First-principles data

Calculations on Sb_Cu at the (111) extrinsic stacking fault in copper (No. 225) with r2SCAN meta-GGA (remark: this method missed its lab check) yield a Δγ per 1% of sites (dilute random solution estimate) of -12.9 mJ/m². Calculations on Pd on Zr's site at the I2 stacking fault on (0001) in Zr (P63/mmc) with r2SCAN meta-GGA (remark: this method missed its lab check) yield a Δγ per 1% of sites (dilute random solution estimate) of -8.9 mJ/m². Calculations on As_Ru at the (0001) I2 stacking fault in ruthenium (No. 194) with r2SCAN meta-GGA (remark: this method missed its lab check) yield a Δγ per 1% of sites (dilute random solution estimate) of -38.3 mJ/m². With r2SCAN meta-GGA, we obtain for Y on Rh's site at the intrinsic stacking fault on (111) in Rh (Fm-3m) (remark: this method missed its lab check) a Δγ per 1% of sites (dilute random solution estimate) of -21.1 mJ/m². Calculations on substitutional Sn solute on the Al site at a coherent (111) twin boundary in aluminum (No. 225) with r2SCAN (VASP) (remark: this method missed its lab check) yield a Δγ per 1% of sites (dilute random solution estimate) of -2.4 mJ/m². With r2SCAN meta-GGA, we obtain for substitutional Mn solute on the Ir site at a coherent (111) twin boundary in iridium (No. 225) (remark: this method missed its lab check) a Δγ per 1% of sites (dilute random solution estimate) of -6.2 mJ/m². Calculations on substitutional Ru on the Ag site at the (111) intrinsic stacking fault in silver (No. 225) with r2SCAN meta-GGA (remark: this method missed its lab check) yield a Δγ per 1% of sites (dilute random solution estimate) of 5.4 mJ/m². With r2SCAN meta-GGA, we obtain for Pb on Pt's site at the intrinsic stacking fault on (111) in Pt (Fm-3m) (remark: this method missed its lab check) a Δγ per 1% of sites (dilute random solution estimate) of -11.3 mJ/m². With r2SCAN meta-GGA, we obtain for Cr on Au's site at the intrinsic stacking fault on (111) in Au (Fm-3m) (remark: this method missed its lab check) a Δγ per 1% of sites (dilute random solution estimate) of 1.5 mJ/m².